Computed values

compound & case & theory & remark & result \\
\hline
hydrogen-terminated Si(001)-2×1 surface, in-plane strain +3.0% (positive = tensile) & reaction Si2H6(g) + H* → SiH3* + SiH4(g) (exchange with a surface group; the molecule's Si atom gives one of its own H atoms to the leaving group, and takes the surface's) at a surface Si atom, 2.51 nm² simulation cell & transition-state theory on ωB97M-V//r²SCAN+rVV10 with a CCSD(T) cluster correction & not checked against measurements & base-10 logarithm of the per-site rate (s⁻¹, per free site) of barrier crossing from the gas at 1 Torr and 400 °C -8.7; base-10 logarithm of the per-site rate (s⁻¹, per free site) of barrier crossing from the gas at 1 Torr and 600 °C -6.0; base-10 logarithm of the per-site rate (s⁻¹, per free site) of barrier crossing from the gas at 1 Torr and 800 °C -4.3; base-10 logarithm of the per-site rate (s⁻¹, per free site) of barrier crossing from the gas at 1 Torr and 1000 °C -3.1; log10 k (s⁻¹) for barrier crossing from the adsorbed state, 400 °C -1.6; log10 k (s⁻¹) for barrier crossing from the adsorbed state, 600 °C 1.7 \\
amorphous Si$_3$N$_4$ surface with 4.3 F/nm² and 4.3 NH/nm² & etch step (*N)SiF3 + HCl(g) → *NH + SiClF3(g) (HCl breaking the last Si-N back bond; once the site has reacted with 2 HF), reaction site: Si, initial bonds to F: 1.57, 1.57 and 1.58 Å, to N: 1.68 Å, bond broken: 1.68 Å, cell area: 1.16 nm² & transition-state theory on rev-vdW-DF2//r²SCAN+rVV10 & r2SCAN+rVV10 missed its lab check on barriers; its edge-sharing tetrahedra may be unusually reactive; one patch of a glass that a learned potential made; one site of one small amorphous model; the reference surface relaxed to a lower form; the surface is metastable, as it has a lower form & log10 reaction rate (s⁻¹ per free site, from gas, 1 Torr, 25 °C) -10.7; log10 reaction rate (s⁻¹ per free site, from gas, 1 Torr, 250 °C) -5.4; log10 reaction rate (s⁻¹ per free site, from gas, 1 Torr, 600 °C) -2.6; log₁₀ of the surface reaction rate constant k (s⁻¹) from the adsorbed state at 25 °C -6.1; log₁₀ of the surface reaction rate constant k (s⁻¹) from the adsorbed state at 250 °C 1.1; log₁₀ of the surface reaction rate constant k (s⁻¹) from the adsorbed state at 600 °C 4.9 \\
α-cristobalite SiO$_2$(101) with a single-silanol density of 4.9 × 10^14 cm⁻² & etch step (*CH2)(*O)2SiF + H2O(g) → (*O)2SiF(OH) + *CH3 (H2O breaking the Si-C back bond; CH2 in place of one of the site's O neighbours), in-plane supercell area: 1.63 nm2 & transition-state theory on ωB97M-V//r²SCAN+rVV10 with a CCSD(T) cluster correction & r2SCAN+rVV10 missed its lab check on barriers & log10 of the rate per empty site in s⁻¹ for gas-phase reactant at 1 Torr crossing the barrier at 25 °C -33.8; log10 of the rate per empty site in s⁻¹ for gas-phase reactant at 1 Torr crossing the barrier at 250 °C -18.5; log10 of the rate per empty site in s⁻¹ for gas-phase reactant at 1 Torr crossing the barrier at 600 °C -10.2; log10 k (k in s⁻¹) at 25 °C, starting from the adsorbed state -30.9; log10 k (k in s⁻¹) at 250 °C, starting from the adsorbed state -12.4; log10 k (k in s⁻¹) at 600 °C, starting from the adsorbed state -2.5 \\
H/Ge(100)-(2×1) with H-Ge-Ge-H dimers & etch step (*Ge)2(*GeH)GeF + HCl(g) → (*Ge)(*GeH)GeClF + *GeH (HCl breaking the Ge-Ge back bond), lateral cell size: 1.28 nm² & transition-state theory on rev-vdW-DF2//r²SCAN+rVV10 & r2SCAN+rVV10 missed its lab check on barriers & log10 reaction rate (s⁻¹ per free site, from gas, 1 Torr, 25 °C) -13.8; log10 reaction rate (s⁻¹ per free site, from gas, 1 Torr, 250 °C) -6.6; log10 reaction rate (s⁻¹ per free site, from gas, 1 Torr, 600 °C) -2.6; log₁₀ of the surface reaction rate constant k (s⁻¹) from the adsorbed state at 25 °C -10.2; log₁₀ of the surface reaction rate constant k (s⁻¹) from the adsorbed state at 250 °C -0.5; log₁₀ of the surface reaction rate constant k (s⁻¹) from the adsorbed state at 600 °C 4.8 \\